{"formula": "initially bare 4H-SiC(11-20) after adsorption of 7.5 S per nm²", "case": "reaction H2S(g) → S(surface) + H2(g), surface unit cell of 1.07 nm²", "xc": "rev-vdW-DF2//r2SCAN+rVV10", "remark": "r2SCAN+rVV10 missed its lab check on metals", "mean energy of reaction for building up this coverage from zero [eV]": -1.48}
{"formula": "Cl adsorbed on clean Si(111)-2×2 (adatom and rest-atom structure), 15.6 atoms/nm²", "case": "reaction 1/2 Cl2(g) → Cl(surface), surface unit cell of 1.53 nm²", "xc": "RPBE//r2SCAN+rVV10", "remark": "r2SCAN+rVV10 missed its lab check on metals; a rebuilt layer, which a real surface needn't reach", "mean energy of reaction for building up this coverage from zero [eV]": -1.59, "average ΔE of reaction over the coverage range from 11.7 per nm² to the present coverage [eV]": -0.76}